4H-SiC [P63mc], Pd on Si's site, 4H polytype, charge +1, spin 1/2, on the hexagonal site of Si, about C3v symmetry, nucleus: Si with 4 C at 1.86 to 1.88 Å, 1.86 Å from the atom with the most spin, mean of 3 alike | r2SCAN on HSE06 geometries | local spin population from Voronoi analysis: 0.007 electrons
monoclinic HfO2 [P21/c, No. 14], Ca substitutional on Hf complexed with a W substitutional on Hf (CaHf–WHf), charge -2, spin 1, about C1 symmetry, nucleus: Hf with 7 O at 2.06 to 2.25 Å, 3.41 Å from the atom with the most spin | HSE06 | local spin population from Voronoi analysis: 0.004 electrons | Nd↑ − Nd↓ in the atom's PAW sphere: 0.003 electrons
diamond cubic Si [Fd-3m, No. 227], Pt on a lattice site complexed with Zn on a lattice site (PtSi–ZnSi), charge -1, spin 1/2, about Cs symmetry, nucleus: Si with 4 Si at 2.36 Å, 5.99 Å from the atom with the most spin, mean of 2 alike | DD-PBE0 on HSE06 geometries (remark: sensitive to the k-mesh) | local spin population from Voronoi analysis: 0.018 electrons
HfO4Zr [Pc, No. 7], Si substitutional on Hf complexed with a Si substitutional on Hf (SiHf–SiHf), polar orthorhombic phase, Hf and Zr in alternate (001) planes, charge -1, spin 1/2, about C1 symmetry, nucleus: Zr with 8 O at 2.15 to 2.62 Å, with the most spin | DD-PBE0 on HSE06 geometries (remark: this charge is never the stable one) | local spin population from Voronoi analysis: 0.609 electrons